Computed values

Formula; Space group; Case; Method; Average volume per atom [Å3/atom]
Sr3Y2MoO9; P-3m1; -; hybrid DFT (HSE06); 14.8
ScAgO2; No. 194; -; hybrid DFT (HSE06); 13.9
ordered Hg0.75Zn0.25Te; No. 38; -; Stillinger-Weber (force field); 32.3
CN2OSe2; No. 19; -; r2SCAN+D3(BJ); 18.2
NbNiSi3; No. 65; -; DFT-PBEsol; 14.1
MgIr2Ga2; P4/mbm; at 3 GPa; OFR2; 14.7
PdTeBr; No. 12; -; r2SCAN+rVV10; 26.3
BeMnS2; No. 122; -; PET-OMat-S (machine-learned potential); 17.8
LaAlP2O6; No. 166; external pressure of 15 GPa; MACE-MPA-0+D3(BJ) (machine-learned potential); 10.5
Ti3Nb3Pb2; No. 155; -; MS0; 18.7
VW2AlC2; No. 194; -; PET-OMat-S (machine-learned potential); 11.9
Ag2NiAl4; No. 166; -; DFT-PBEsol; 15.7